DFT (PBEsol) run on HfZrO4 in Pc, at 7.5 GPa finished: volume = 10.9 Å^3/atom
revPBE run on ZrMoO5 in Pm, +1% biaxial strain in the (010) plane (remark: doubtful: the k-points may have missed a band edge, or a crossing of bands) finished: electron band mass = 0.74 m_0